| Crystal | Space group | System | Method | Calculated band gap [eV] | observed |
|---|---|---|---|---|---|
| cubic NaLaZr2O6 | No. 225 | - | r²SCAN | 3.09 | - |
| cubic tungsten trioxide | No. 221 | (001)-plane biaxial strain: -1.5% | HSE06@PBE | 2.19 | unstrained WO3 (monoclinic, P21/c): band gap 2.8 eV |
| trigonal InGa3TeSe3 | No. 156 | shear strain of +2.4% between the [1-100] and [11-20] directions | PBE+D3 | 0.22 | - |
| hexagonal ScB3N4 | No. 187 | at the lattice parameters of AlB3N4 | PBE+D2 | 0.00 | - |